First-principles data

Within HSE06 ΔSCF on r2SCAN+rVV10 geometries, an S atom (in SH; bonded to H, and to Hf of the surface) of reacted H2S (split into SH (on Hf) and H (on O)) on bare monoclinic HfO2(-111) (coverage 0.76 per nm²) (remark: not checked against measurements; other products may be lower) is found to have a core-level S 2p3/2 binding-energy shift (relative to S bonded to 2 H in gaseous H2S) of -3.42 eV.